Within optB88-vdW, TiNbH4 in R-3m is found to have an average DOS within approximately ±0.4 eV of the Fermi level of 0.398 states/eV per atom. A Ti-on-Sc substitution in ScVC2 in R-3m (25% Ti-doped) was studied in revPBE, where its average DOS within approximately ±0.4 eV of the Fermi level equals 0.299 states/eV per atom. An Al-on-Si substitution (site 3 of 3) in MoSi3C4 in P3m1 (substituted fraction x = 1/12) was studied in PBEsol (remark: doubtful: the average over energy may be far from the value at the Fermi level itself, and can even change the other way), where its average DOS within approximately ±0.4 eV of the Fermi level equals 0.293 states/eV per atom. VNbC2 in P-6m2 was studied in PBE, where its average DOS within approximately ±0.4 eV of the Fermi level equals 0.742 states/eV per atom, its spin polarisation in the vicinity of the Fermi level equals 3.37 % and its max. atomic spin moment ms equals 0.574 μB. An In-on-Cu substitution in CuAl in P-6m2 (substituted fraction x = 1/18) was studied in PBE, where its average DOS within approximately ±0.4 eV of the Fermi level equals 0.328 states/eV per atom. IrNiGe2 in Pmn21 was studied in PW91, where its average DOS within approximately ±0.4 eV of the Fermi level equals 0.258 states/eV per atom. Within r²SCAN, Sc3B5P8 in Pm is found to have an average DOS within approximately ±0.4 eV of the Fermi level of 0.248 states/eV per atom. Ni4AuCuSn2 in R-3m was studied in LDA, where its average DOS within approximately ±0.4 eV of the Fermi level equals 0.563 states/eV per atom. Within AM05, KLaFeTaO6 in P4mm (remark: not the ground state) is found to have an average DOS within approximately ±0.4 eV of the Fermi level of 0.296 states/eV per atom, a spin polarisation in the vicinity of the Fermi level of -45.62 % and a max. atomic spin moment ms of 2.933 μB. Within RPBE, WTi7N8 in P-3m1 is found to have an average DOS within approximately ±0.4 eV of the Fermi level of 0.544 states/eV per atom. SrTaNb2C6 in Cm was studied in PBE, where its average DOS within approximately ±0.4 eV of the Fermi level equals 0.367 states/eV per atom and its enthalpy of mixing ΔH_mix from the R3m end members SrNb3C6 and SrTa3C6 equals -1.157 meV atom⁻¹. Within PBE, a Sn-on-Ga substitution in CaGa in Cmcm (12.5% Sn-doped) is found to have an average DOS within approximately ±0.4 eV of the Fermi level of 0.559 states/eV per atom. Within optB88-vdW, a B-on-Si substitution in ordered Sn0.25Si0.25Ge0.5 in R3m (14.3% B-doped) is found to have an average DOS within approximately ±0.4 eV of the Fermi level of 0.126 states/eV per atom. N substituting for C (site 1 of 2) in Si7C4Ge3 in Imm2 (12.5% N) was studied in PBEsol, where its average DOS within approximately ±0.4 eV of the Fermi level equals 0.145 states/eV per atom. Within PBEsol, Fe3Co2Pt in P2/m is found to have an average DOS within approximately ±0.4 eV of the Fermi level of 0.899 states/eV per atom, a spin polarisation in the vicinity of the Fermi level of -59.43 % and a max. atomic spin moment ms of 2.783 μB. Within rev-vdW-DF2, neutral antisite Te on the Cr sublattice in CrVSe2Te2 in P-6m2 (24-atom supercell) is found to have an average DOS within approximately ±0.4 eV of the Fermi level of 0.726 states/eV per atom, a spin polarisation in the vicinity of the Fermi level of -1.70 %, a cell spin magnetic moment of 6.92 μB and a max. atomic spin moment ms of 1.204 μB. Within PBE, a N-on-O substitution (next to 1 Si) in W2GeSiO8 in Cmmm (12.5% N-doped) is found to have an average DOS within approximately ±0.4 eV of the Fermi level of 0.187 states/eV per atom. A Mn-on-vanadium substitution in NbV2WSi8 in Pmmm (substituted fraction x = 1/4) was studied in PW91, where its average DOS within approximately ±0.4 eV of the Fermi level equals 0.339 states/eV per atom. P substituting for O in BaTi2As2O in P4/mmm (1 in 4) was studied in PBE, where its average DOS within approximately ±0.4 eV of the Fermi level equals 0.702 states/eV per atom. Ru2PtAg in P3m1 was studied in PBEsol+SOC, where its average DOS within approximately ±0.4 eV of the Fermi level equals 0.744 states/eV per atom. Neutral antisite C on the Ge sublattice (next to 1 C) in Ge5C in P-62m (36-atom supercell) was studied in rev-vdW-DF2, where its average DOS within approximately ±0.4 eV of the Fermi level equals 0.118 states/eV per atom. Within PBE, a neutral Ag vacancy in AgCuIn4 in I422 (24-atom supercell) is found to have an average DOS within approximately ±0.4 eV of the Fermi level of 0.416 states/eV per atom. B2 MgSc in Pm-3m was studied in r2SCAN+SOC, where its average DOS within approximately ±0.4 eV of the Fermi level equals 1.004 states/eV per atom. A neutral C vacancy in Ge5Si2C in P3m1 (32-atom supercell) was studied in rev-vdW-DF2, where its average DOS within approximately ±0.4 eV of the Fermi level equals 0.196 states/eV per atom.